Calculated properties

- fluorinated α-Al2O3(0001), with 10.2 F per nm², reaction Al* + 3 F* + Al(CH3)3(g) → Al vacancy + AlF2(CH3)(g) + AlF(CH3)2(g) at a top Al atom (originally bonded to 3 F and 3 O), in a rebuilt form of the surface, 1.37 nm² cell: HSE06-D3(BJ)//r2SCAN+rVV10 (remark: r2SCAN+rVV10 missed its lab check on which materials etch; the surface has many rebuilt forms, and lower ones may exist) overall reaction energy per atom removed 4.15 eV